CdZnSSe (P3m1) was studied in PBE, where its volume equals 24.7 Å³ per atom.
Within GW (G0W0@PBE), ScGaSi₂O₇ (C2) is found to have a theoretical bandgap of 6.37 eV.
Within PBE, Sr₃MgPtO₆ (R3̄c) (under uniaxial strain of -2.4% in the [11̄00] direction, other dimensions fixed) is found to have a mean nearest-neighbour distance of 2.170 Å, a shortest Sr–X distance (X in the first shell) of 2.457 Å and a maximum first-shell Sr–neighbour separation r_max of 2.737 Å.
Within SCAN, YGa₃InN₅ (Imm2) is found to have a volume of 11.1 Å³ per atom.
In₂GaAlO₆ (R3) was studied in MACE-MPA-0+D3(BJ) (machine-learned potential), where its volume equals 10.8 Å³ per atom.
ordered Sn₀.₂₅Si₀.₇₅O₂ (Imm2) was studied in PBE, where its formation enthalpy equals -2.26 eV per atom.
Within PBEsol, Mg₃HgSTe₃ (Pmm2) (-1% uniaxial strain parallel to [100]) is found to have a volume of 30.7 Å³ per atom.
NbPt₃SSe₇ (P3m1) was studied in rev-vdW-DF2, where its mean density of states in a window of roughly ±0.4 eV centred on EF equals 0.347 states/eV per atom.